Computed values

Q: What does DFT-r2SCAN give for CsRb3Na2As2 (space group P3m1)?
A: The ΔH_mix relative to Rb2NaAs (P63/mmc) and Cs2NaAs (P63/mmc) is 3.524 meV atom⁻¹.